Calculated properties

bismuth orthoarsenate in #14
functional: an optimally tuned hybrid (PBE-based, with a spin-orbit correction)
computed Eg^dir − Eg (optimally tuned hybrid): 0.11 eV

CaTa2O4 in Pmm2
functional: an optimally tuned hybrid (PBE-based, with a spin-orbit correction)
computed Eg^dir − Eg (optimally tuned hybrid): 0.43 eV

Ca2CuAlO3S in #129
functional: an optimally tuned hybrid (PBE-based, with a spin-orbit correction)
computed Eg^dir − Eg (optimally tuned hybrid): 0.00 eV

Li3BaCaPN4 in #2
functional: an optimally tuned hybrid (PBE-based, with a spin-orbit correction)
computed Eg^dir − Eg (optimally tuned hybrid): 0.17 eV

LiSr3AlAs2Se2 in #10
functional: an optimally tuned hybrid (PBE-based, with a spin-orbit correction)
computed Eg^dir − Eg (optimally tuned hybrid): 0.00 eV

Ba3Ge2Si2Te in #121
functional: an optimally tuned hybrid (PBE-based, with a spin-orbit correction)
computed Eg^dir − Eg (optimally tuned hybrid): 0.00 eV

Ba4Sb2O in #54
functional: an optimally tuned hybrid (PBE-based, with a spin-orbit correction)
computed Eg^dir − Eg (optimally tuned hybrid): 0.00 eV

SrCaSe2 in #166
functional: an optimally tuned hybrid (PBE-based, with a spin-orbit correction)
computed Eg^dir − Eg (optimally tuned hybrid): 0.90 eV

Cs2Mo3O10 in C2/c
functional: an optimally tuned hybrid (PBE-based, with a spin-orbit correction)
computed Eg^dir − Eg (optimally tuned hybrid): 0.07 eV

CdBe4Te5 in C2
functional: an optimally tuned hybrid (PBE-based, with a spin-orbit correction)
computed Eg^dir − Eg (optimally tuned hybrid): 0.03 eV

YCd2AsSe2 in P-3m1
functional: an optimally tuned hybrid (PBE-based, with a spin-orbit correction)
computed Eg^dir − Eg (optimally tuned hybrid): 0.03 eV